Calculated properties

Calculations on orthorhombic Ir₃TiZr₂ [No. 74] with r2SCAN meta-GGA yield a volume per atom of 16.6 A^3/atom.

With r2SCAN meta-GGA, we obtain for trigonal CdLu₂Rh₃ [No. 164] a plasma energy of 4.51 eV, a Fermi velocity v_F (rms) of 8.37 ×10⁵ m/s, an electrical resistivity times electron MFP of 20.5 ×10⁻¹⁶ Ω m², an ω_p,min of 4.26 eV, a maximum Drude plasma frequency of 4.62 eV and a resistivity–mean free path product along the best axis of 19.7 ×10⁻¹⁶ Ω m².